First-principles data

4H-SnS$_{2}$ [P6$_{3}$mc, #186], O-for-S substitution (OS), 2b position, (x, y, z) = (1/3, 2/3, 0.38), growth chemical potentials giving the defect its lowest E$_{form}$ by r2SCAN+rVV10 with HSE06 band edges → formation energy with Fermi level at valence band top (charge +2) 0.60 eV, formation energy with Fermi level at valence band top (charge +1) 0.59 eV, formation energy with Fermi level at valence band top (charge 0) 0.71 eV
ScI3 [R-3], interstitial Sc by r2SCAN+rVV10 with HSE06 band edges (remark: further charges may be stable) → transition level above valence band (+3/+2) 1.40 eV, transition level below conduction band (+3/+2) 1.64 eV, transition level above valence band (+2/+1) 1.97 eV, transition level below conduction band (+2/+1) 1.07 eV, transition level above valence band (+1/0) 2.31 eV, transition level below conduction band (+1/0) 0.73 eV
Mg3WN4 [Pmn21], interstitial Mg by HSE → transition level above valence band (+2/+1) 3.52 eV, transition level below conduction band (+2/+1) 1.31 eV
TaVO$_{4}$ [P2/c, #13], neutral missing O atom (Va$_{\mathrm{O}}$), at (0.22, 0.12, 0.58), Wyckoff 4g, in the O-rich regime by r2SCAN+U → change of net moment 2 μB